compound  system  functional  remark  result
2-atom Nb cluster on a free-standing MoS2 monolayer with 1/16 of the top-layer S atoms removed  most favorable adsorption geometry found, cluster unreacted with the surface  r2SCAN+rVV10  this method missed its lab check; rests on an intact structure that is metastable against reacting with the surface; the flat form isn't level  energy per atom relative to the bulk metal 1.76 eV; binding energy per atom against free atoms (positive if bound) 5.00 eV
a 5-atom Pd cluster on monolayer 1T-HfS2  lowest form found, unreacted with the surface  r2SCAN+rVV10  this method missed its lab check; this method wrongly makes the bulk metal magnetic  energy per atom relative to the bulk metal 0.99 eV
a 6-atom Zn cluster on Ru(0001), with a full layer of H in fcc hollows  lowest form found, unreacted with the surface  RPBE  the same calculation in r2SCAN+rVV10 missed its lab check; a larger cell may hold a lower, longer shape; rests on an intact structure that is metastable against reacting with the surface  energy per atom relative to the bulk metal 0.41 eV; binding energy per atom against free atoms (positive if bound) 0.33 eV; energy to split into adsorbed clusters of 4 and 2 atoms 0.48 eV; energy to split into adsorbed clusters of 3 and 3 atoms 0.36 eV
5-atom tantalum cluster on the bare (110) surface of rutile TiO2  most favorable adsorption geometry found, cluster unreacted with the surface  PBEsol  the same calculation in r2SCAN+rVV10 missed its lab check; rests on an intact structure that is metastable against reacting with the surface; depends on the slab's thickness  energy per atom relative to the bulk metal 1.48 eV; binding energy per atom against free atoms (positive if bound) 7.45 eV; energy to split into adsorbed clusters of 3 and 2 atoms 2.31 eV
a 4-atom Fe cluster on β-Si3N4(10-10) with 4.5 NH2 and 4.5 NH per nm²  lowest form found, unreacted with the surface  rev-vdW-DF2  the same calculation in r2SCAN+rVV10 missed its lab check; an atom lies within the surface; rests on an intact structure that is metastable against reacting with the surface  energy per atom relative to the bulk metal 2.21 eV; binding energy per atom against free atoms (positive if bound) 2.82 eV; energy to split into adsorbed clusters of 2 and 2 atoms 3.00 eV
a 5-atom Nb cluster on Si(111), with one CH3 on each top Si atom  lowest form found, unreacted with the surface  r2SCAN+rVV10  this method missed its lab check; rests on an intact structure that is metastable against reacting with the surface  energy per atom relative to the bulk metal 3.15 eV; binding energy per atom against free atoms (positive if bound) 3.61 eV; energy to split into adsorbed clusters of 3 and 2 atoms 5.55 eV
a 2-atom Nb cluster on bare monoclinic HfO2(-111)  lowest form found, unreacted with the surface  rev-vdW-DF2  the same calculation in r2SCAN+rVV10 missed its lab check  energy per atom relative to the bulk metal 2.84 eV
cluster of 2 Re atoms on a WS2 monolayer  most favorable adsorption geometry found, cluster unreacted with the surface  r2SCAN+rVV10  this method missed its lab check; rests on an intact structure that is metastable against reacting with the surface  energy per atom relative to the bulk metal 5.14 eV; binding energy per atom against free atoms (positive if bound) 2.82 eV
3-atom nickel cluster supported on the bare (10-10) surface of wurtzite ZnO  most favorable adsorption geometry found, cluster unreacted with the surface  r2SCAN+rVV10  this method missed its lab check; rests on an intact structure that is metastable against reacting with the surface  energy per atom relative to the bulk metal 1.63 eV; binding energy per atom against free atoms (positive if bound) 3.22 eV
Ti_6/SiO2(101) (α-cristobalite, 2.4 OSiMe3 nm⁻², 2.4 OH nm⁻²)  most favorable adsorption geometry found, cluster unreacted with the surface  rev-vdW-DF2  the same calculation in r2SCAN+rVV10 missed its lab check; may include a change of the surface itself; an atom lies within the surface; a much lower form may have been missed; rests on an intact structure that is metastable against reacting with the surface; the flat form may be barely stable, or a saddle; the heaped form may be barely stable, or a saddle; the flat form isn't level  energy per atom relative to the bulk metal 2.23 eV; binding energy per atom against free atoms (positive if bound) 3.16 eV
a 3-atom Au cluster on monolayer 1T-SnS2  lowest form found, unreacted with the surface  PBEsol  the same calculation in r2SCAN+rVV10 missed its lab check; a much lower form may have been missed; the flat form may be barely stable, or a saddle  energy per atom relative to the bulk metal 1.24 eV; binding energy per atom against free atoms (positive if bound) 2.49 eV
cluster of 6 Ta atoms on a MoTe2 monolayer  most favorable adsorption geometry found, cluster unreacted with the surface  rev-vdW-DF2  the same calculation in r2SCAN+rVV10 missed its lab check  energy per atom relative to the bulk metal 2.64 eV; binding energy per atom against free atoms (positive if bound) 5.62 eV; energy to split into adsorbed clusters of 4 and 2 atoms 6.18 eV